Computed values

Calculations on the Mg_Si–B_C pair in 4H-SiC (C(k) and Si(k) sites, spin moment 0 μB in the -1 charge state and 1 μB in the -2 charge state, with the -1 state in a metastable geometry) with HISS (remark: such barriers missed their lab check, and real ones can be far lower) yield a height of the crossing point above the initial-state minimum in the configuration coordinate diagram, electron capture at q = -1 of 0.61 eV, an electron capture barrier from Marcus theory (initial charge state -1) of 0.63 eV, a height of the crossing point above the initial-state minimum in the configuration coordinate diagram, hole capture at q = -2 of 2.42 eV and a hole capture barrier from Marcus theory (initial charge state -2) of 1.30 eV. Calculations on the N_i–Fe_Ga pair in GaN (charge +2, spin 2, about C1 symmetry, nucleus: Ga with 4 N at 1.94 to 1.97 Å, 3.26 Å from the atom with the most spin) with r2SCAN on HSE06 geometries (remark: may be spin-contaminated; the sign means little, as η is near 1) yield a ⁶⁹Ga nuclear quadrupole coupling eQV_zz/h of 6.80 MHz. Calculations on a Ga atom (bonded to 4 O; 3.50 Å from the defect) at interstitial H (charge -1; as H on metal; nearest metals Ga at 1.6 Å, Ga at 3.3 Å, Ga at 3.4 Å, Ga at 3.5 Å and Ga at 3.5 Å) in amorphous oxide of Ga and Zn in the atomic ratio 2:1 with HSE06 on r2SCAN geometries (remark: such values missed their lab check; a learned potential made the glass; usually not the lowest form at this charge) yield a ⁷¹Ga quadrupole coupling C_Q (eQV_zz/h) of 13.5 MHz. With ωB97M-V/SMD//B3LYP-D4, we obtain for the aqueous cleavage of the In-O bond of In(OH)2(H2O)-OGa(OH)2(H2O) (a cluster model of an oxide of In, Ga, Zn or Sn, such as IGZO or ITO) by oxalic acid (with 3 extra explicit water molecules and 1 M etchant, route where the new group first attaches to the metal) (remark: this method missed its lab check; the metal has fewer neighbors than in many solids, so may react far more easily than its film; the metal may hold too few waters; ωB97M-V's barriers on metals are below measured ones; forms with a further bridge, which can be much lower, were left out) a Gibbs free energy barrier at 25 °C (largest rise from the reactants or any preceding minimum) of 59.0 kJ mol⁻¹ and a log10(k_Eyring/s⁻¹) per bond at 25 °C with 1 mol/L etchant of 2.5. Calculations on the dissociation of adsorbed Al(N(CH3)2)2Cl into adsorbed Al(N(CH3)2)2 and adsorbed Cl on Al-terminated D0₂₃-ZrAl3(110) with optB88-vdW//rev-vdW-DF2 (remark: the same calculation in rev-vdW-DF2 missed its lab check) yield an E_TS − E_IS, with the adsorbed reactant as initial state of 0.31 eV and an energy of the activated complex relative to the reactant in the gas phase of -2.71 eV. Calculations on a shorted capacitor of wurtzite AlN (0001) between Ru(0001) electrodes (8 cation planes thick, hcp Ru strained to fit the film, abrupt single-domain model, with 1 N added for each outermost cation at its top interface, polarized toward the top interface) with r2SCAN+rVV10 (remark: not checked against measurements; includes any change in the interface's reconstruction) yield a nitridation energy of the stoichiometric interface (relative to N2 at 0 K, uncorrected) of -0.97 eV per N added. With r²SCAN, we obtain for B on Ge's site next to a vacancy of Si in zinc-blende SiGe (F-43m) (an ordered alloy, charge +1, C3v symmetry, local vibrational mode: the highest of 4, 2-fold degenerate) a fraction of the mode's kinetic energy localized on the defect's B atom of 0.79, a largest single-atom fractional contribution to the mode kinetic energy among the 3 Si neighbors 2.04 Å away from the B of the defect of 0.07, a 2nd highest kinetic energy distribution (KED) fraction among the 3 silicon atoms 2.04 Å from the defect's boron of 0.07 and a kinetic energy fraction of the mode localised on the 3rd largest contributor of the 3 Si neighbours at 2.04 Å from the defect B of 0.07. With r²SCAN, we obtain for the N_O–Li_Ga pair in beta-Ga2O3 (charge +1, at a 3-fold site of O and a 4-fold site of Ga, C1 symmetry, atom: the defect's N, with 1 O, 1 Ga and 1 Li as neighbours) a largest principal self-force constant with all other atoms frozen of 50.9 eV/Å², a self-force constant along the middle principal axis with the rest of the lattice frozen of 6.57 eV/Å² and an on-site IFC (softest axis, other atoms fixed) of 3.28 eV/Å². Calculations on a surface O atom (bonded to H and 2 Zn, and to Pt of the adsorbate; donating an H bond to O; 0.1 Å below the adsorbate-free surface's top heavy atom) beside intact adsorbed Pt(MeCp)Me3 on amorphous InGaZnO4 with 6.9 OH groups/nm² (adsorbed at an areal density of 0.86/nm²) with HSE06 ΔSCF on r2SCAN+rVV10 geometries (remark: its lab check passed, but had no case like this; one small patch, and a learned potential made the glass; the surface is metastable, as it has a lower form; partly dissociated, with a bond stretched by over 18%; a bond of the surface opens) yield an E_B(O 1s) (adsorbate-free surface E_vac = 0, calibrated to one experimental line) of 536.28 eV and an O 1s chemical shift referenced to the substrate's own O 1s line of 1.75 eV. With r2SCAN+rVV10, we obtain for the etch step *Y + *OH + HF(g) → *Y-F + H2O(g) (HF turning OH into H2O; once the site has reacted with 1 HF) on adsorbate-free bixbyite Y2O3(111) (computational cell spanning 1.94 nm² in the surface plane) a Y-F distance at the transition state (a bond that the reaction forms) of 2.70 Å, a O-H distance at the transition state (a bond that the reaction forms) of 1.41 Å, a scissile F–H bond length in the transition structure of 1.01 Å, a O-Y distance at the transition state (a bond that the reaction breaks, shortest of 3) of 2.46 Å and a O-Y distance at the transition state (a bond that the reaction breaks, longest of 3) of 2.77 Å. With r2SCAN molecular dynamics, we obtain for the recoil ejection of HfF2 from the surface of hydroxylated monoclinic HfO2(-111), with 2.3 terminal OH and 2.3 bridging OH per nm², then modified (OH replaced by F: 3.1 per nm²) (kick along the outward normal to the group HfF2 as a whole with ligands that it shared with its neighbours, which has 5 Hf-O and 1 F-Hf bonds to the surface and whose Hf lies 1.85 Å below the highest atom, 1.31 nm² cell at 0 K, one trajectory after a recoil of 17.37 eV, the departing fragment being the kicked atoms with any ligands that hung on them, less any that have broken away) (remark: may be off, as the trajectory didn't conserve energy well) a KE_⊥ of the departing fragment at 155.8 fs of 1.49 eV, a KE_⊥ of the departing fragment at 205.3 fs of 0.88 eV and a KE_⊥ of the departing fragment at 263.8 fs of 0.71 eV. With HISS, we obtain for a Ga vacancy near the interface of Al2O3 on GaN(0001) (0.8 Å into the GaN from interface 1, the Ga face, (0001), of GaN against Al2O3) (remark: one site in one model; a metastable level in HSE06; the defect moves or rebonds away from this site; includes a wider rearrangement of the stack; the same calculation in HSE06 missed its lab check) a thermodynamic charge transition level ε(+2/+1) referenced to the GaN valence band maximum of 2.17 eV. With ωB97X-D3(BJ), we obtain for the gas-phase oxidative addition Ru(CH3)Cp(CO) + CH4 → RuH(CH3)2Cp(CO) an entropy of the singlet transition state for step 2 of 2 relative to the separated reactants at 298 K and 1 bar of -157.4 J/(mol K) and a ZPE(TS) − ΣZPE(separated reactants) for step 2 of 2 on the singlet path of 5.6 kJ mol⁻¹. With r2SCAN with HSE06 band edges, we obtain for a Li_i center in α-NbO2 (I41/a) (remark: a lower state may be missing; a further charge may be stable) a highest stable charge q of 1 e and a lowest stable net charge of 0.00 e. With ωB97M-V/C-PCM//B3LYP-D4, we obtain for HO2⁻ oxidation of the Si-Si bond in Si(OH)3-Si(GeH3)3, a cluster model of SiGe, in water (stepwise oxidative pathway, 1 M etchant, 3 added explicit waters) (remark: this method missed its lab check; the change with temperature is unreliable) a log10(k_Eyring/s⁻¹) per bond at 80 °C with 1 mol/L etchant of 7.9. Calculations on an In atom (bonded to 6 O at 2.10 to 2.25 Å) in non-crystalline In–Ga–Zn oxide with [In]:[Ga]:[Zn] = 1:4:1 (quenched structure 4, no defects) with LAK on r2SCAN geometries (remark: such values missed their lab check, which had only other elements; a learned potential made the glass) yield a ¹¹⁵In quadrupolar coupling constant C_Q of -59 MHz. Calculations on the etch step (*O)3SiF + H2O(g) → (*O)2SiF(OH) + *OH (H2O breaking the Si-O back bond; once the site has reacted with 1 HF) on α-quartz SiO2(0001) with a bare, siloxane-reconstructed surface (computational cell spanning 1.44 nm² in the surface plane) with HSE06-D3(BJ)//r2SCAN+rVV10 (remark: one edge is a state of the slab's back) yield a theoretical initial thin-slab band gap including surface states of 7.43 eV, a highest occupied level of the slab relative to the vacuum level before reaction of -9.56 eV, a slab LUMO energy vs. vacuum before the reaction step of -2.13 eV, a theoretical energy gap E_g of the thin slab with its surface states at the transition state of 7.27 eV and a theoretical E_g of the thin slab with adsorbed products, surface states included of 7.13 eV. With LDA, we obtain for wz-ZnO with Ce and compensating vacancies on 4.17% and 4.17% of the cation lattice sites, respectively (unstressed, one Zn44Ce2O48 SQS, uniform polarity inversion across the flat-layer hexagonal state) (remark: the same calculation in r2SCAN+rVV10 missed its lab check; includes an atom's hop to another site; real films switch at far lower fields) an intrinsic coercive field from the maximum slope of the switching path, forward of 19.6 MV/cm and an E_c (intrinsic, max. path slope, backward) of 18.7 MV/cm. With HSE, we obtain for oxygen interstitial close to the amorphous Al2O3/amorphous SiO2 interface (host a-Al2O3, depth from interface 2: 0.9 Å, bonded neighbors: 4 Al at q = +2, 4 Al at q = -2) (remark: one site in one model; the defect moves or rebonds away from this site) a spin-only total magnetic moment of the supercell, charge state -2 of 0.00 μ_B, a shortest bond length of the O atom, to Al, charge state -2 of 1.759 Å and an IAO charge of the O atom, charge state -2 of -0.90 e. Calculations on the band of the umbrella of CH3 bonded to N (2 modes per cell) at the reacting site before the step NMe2* + H* → HNMe2 (earlier: HNMe2 dissociates at a bond to H) on bare Rh(111) surface (cell covering 1.0 square nanometres) with r2SCAN+rVV10 (remark: such values missed their lab check in r2SCAN+rVV10) yield a harmonic wavenumber of the lowest mode in the band of 1411 cm-1 and a highest harmonic frequency in the band of 1437 cm-1. Calculations on the reaction B(C2H5)3(g) → B(C2H5)2* + C2H5* (dissociative adsorption; B(C2H5)2 goes to the N atom and C2H5 to the Al atom) at two bonded surface atoms (bare Al and bare N) on bare (11-20) face of AlN (calculated in a cell of 1.07 square nanometers) with rev-vdW-DF2//r2SCAN+rVV10 (remark: r2SCAN+rVV10 missed its lab check on barriers) yield an E(TS) − E(adsorbed reactants) of 0.46 eV, an E_TS relative to the separated reactants of -1.55 eV and a ΔE‡_rev of 0.37 eV. With rev-vdW-DF2, we obtain for an ordered monolayer of the carboxylic acid C9H18O2 (R-COOH → RCOO* + H*, R = octyl, H* on a surface anion) on bare La2O3(0001) in its hexagonal polymorph (grafting density 4.99 molecules/nm², 2 per simulation cell) (remark: not checked against measurements; includes a rearrangement of the surface) a SAM formation energy per molecule vs the unfunctionalized surface and gas-phase precursor (negative if exothermic) of -2.21 eV and a monolayer formation energy per unit area from the uncoated surface and the gas (negative if favourable) of -11.0 eV/nm². Calculations on (0001)-oriented wurtzite Al0.86B0.14N between short-circuited nitrogen-terminated TaN(111) electrodes (film 8 cation layers thick, zigzag-chain ordering of the rarer cation, NaCl-type TaN coherently strained to the film, monodomain, layers numbered from the interface at the tail of P) with r2SCAN+rVV10 (remark: not checked against measurements; an electrode reconstructed; an interface reacted) yield a cation–anion polar displacement along the film normal in cation plane 1 of 0.60 Å, a cation–anion polar displacement along the film normal in cation plane 2 of 0.56 Å, a cation–anion polar displacement along the film normal in cation plane 3 of 0.57 Å, a cation–anion polar displacement along the film normal in cation plane 4 of 0.57 Å, a cation–anion polar displacement along the film normal in cation plane 5 of 0.57 Å and a cation–anion polar displacement along the film normal in cation plane 6 of 0.57 Å. Calculations on yttrium- and hydrogen-doped tetragonal ZrO2 (space group P42/nmc) with Y on 3.12% of the cation sites and H on 1.56% of the anion sites (fully relaxed Zr31YO63H supercell, one special quasi-random structure) with r2SCAN+rVV10 yield a H effective coordination number of 2.9 and an average length of bonds to H of 2.182 Å.